Simulation summary

formula	symmetry	case	functional	remark	result
NbMo5	C2/m	Hf substituting for Nb (Hf_Nb), 1-in-6 replacement	GGA-PBEsol	doubtful	ΔE_sub 0.06 eV
RbKN6	I422	-	PET-OMat-S (machine-learned potential)	-	transverse elastic wave velocity in the polycrystal 1.997 km/s; Debye characteristic temperature from elastic data 249.9 K
NaSbSe2	C2/m	-	GGA-PBEsol	-	electron effective mass 0.16 m_0
Ge2Si7C	R3m	-	r²SCAN	-	electronic DOS in a window of about ±0.4 eV centered on the Fermi energy 0.055 states/eV per atom
ordered Zr0.5Ti1.5NbSb	I4mm	-	r²SCAN	-	ρ 7.292 g cm⁻³; mean NN distance 2.900 Å; lattice parameter a 4.996 Å; cell parameter along the c axis 12.12 Å; average bond length from Ti to its 10 closest atoms 2.938 Å; average bond length from Zr to its 10 closest atoms 2.960 Å
ordered Mg0.25Cd0.75S0.75Se0.25	Cm	neutral Cd vacancy (V_Cd) (next to 2 S and 2 Se), 48-atom host supercell	sX-LDA	-	calculated maximum bandgap in the neighbourhood of the Fermi energy 1.206 eV; net μ_spin per cell 2 μB; largest atomic spin magnetic moment 0.406 μB
Pd5SnTe2	I4/mmm	isolated sheet, 1-layer-thick film	r2SCAN+D3(BJ)	-	mean NN distance 2.683 Å; thickness d from the bottommost to the topmost atom 7.369 Å; lattice parameter a 4.010 Å
zirconium tritelluride (ZrTe3)	-	neutral Te vacancy (V_Te) (next to 4 Zr) in a sheet, 32-atom supercell, Te-rich conditions	DFT-LDA	doubtful: it includes the strain energy of another functional's geometry	defect formation energy 2.08 eV
CoPd3Ni3	Imm2	(010) surface plane, slab thickness = 8.9 Å	GGA-PBEsol	-	electronic DOS in a window of about ±0.2 eV centered on the Fermi energy 1.428 states/eV per atom; spin polarization around the Fermi energy -72.11 %; largest atomic spin magnetic moment 2.028 μB
Pt2AuTe3	P-3m1	(0001) surface, 15.3 Å film	GGA-PBEsol	-	surface energy γ 0.35 J/m2
Hg2As3Br	C2/c	(110) surface, 12.1 Å film	HSE	-	E_vac − E_CBM 4.34 eV
ordered InP0.2As0.6Sb0.2	Imm2	-	GGA-PBEsol	without LO-TO splitting	highest-frequency Γ mode without LO–TO splitting 291 cm⁻¹
Ca2PtNiN	P4/mmm	neutral Ni vacancy (V_Ni), 30-atom supercell, referenced to the pure elements	PET-OMat-S (machine-learned potential)	-	defect formation energy 1.98 eV
sodium diselenide (NaSe)	P63/mmc	-	r²SCAN	-	calculated maximum bandgap in the neighbourhood of the Fermi energy 0.850 eV; calculated E_LUMO − E_HOMO 0.850 eV
Cs2GeSb2	C2/c	Sn substituting for Ge (Sn_Ge), 1-in-6 replacement	GGA-PBEsol	-	calculated maximum bandgap in the neighbourhood of the Fermi energy 0.413 eV; calculated E_LUMO − E_HOMO 0.413 eV
Sc4In2AlN7	Imm2	neutral N vacancy (site 2 of 7), 28-atom cell	DFT-LDA	-	calculated maximum bandgap in the neighbourhood of the Fermi energy 0.788 eV; calculated E_LUMO − E_HOMO 0.000 eV
tantalum ditelluride (TaTe2)	P-6m2	isolated sheet, 4-layer stack	r2SCAN+D3(BJ)	doubtful: the cells may differ in a second way, such as a distortion that only some of them made, so their differences needn't come from the stated change	work function 5.08 eV
K2LiCrF6	Fm-3m	Pt substituting for Cr, 1 in 4	r²SCAN	doubtful: two programs disagree under PBEsol	ΔE_sub 7.52 eV
Zr6CuGaGe	P-6	-	r²SCAN	-	mean atomic volume 20.1 Å³ per atom
Hf4NbZn5	P4/mmm	neutral Hf vacancy (V_Hf) (next to 5 Hf, 1 Nb and 8 Zn), 40-atom supercell, referenced to the pure elements	mBEEF	doubtful: it includes the strain energy of another functional's geometry	defect formation energy 1.84 eV
Ba2Sr2Cu	P4/mmm	neutral Cu vacancy, 30-atom cell, from the pure elements	HSE	doubtful: it includes the strain energy of another functional's geometry	defect formation energy -0.03 eV
Ce2Si7	Cmmm	Sn substituting for Si (Sn_Si) (4-fold site), 1-in-28 replacement	SCAN	doubtful: it includes the strain energy of another functional's geometry	ΔE_sub 0.77 eV
Cd7S5Se2	I-4m2	neutral Se self-interstitial (Se_i), 28-atom host supercell	r²SCAN	-	largest host-atom relaxation distance 1.221 Å
NaLiTiTeO6	R3	-	GGA-PBEsol	-	mean atomic volume 11.9 Å³ per atom